Sr2ZrTiO6 in No. 225 by HSE06 => calculated smallest direct gap 4.013 eV
SnSSe, sheet, +2.4% uniaxial strain along a shortest lattice vector, other dimensions held by HSE06@PBE => calculated smallest direct gap 2.147 eV
Lu4In4AlGaN10 in Pm, on the lattice of Sc4In4AlGaN10 by HSEsol => calculated smallest direct gap 2.964 eV
Ga3P2N in Cc by PBE0@PBE => calculated smallest direct gap 2.612 eV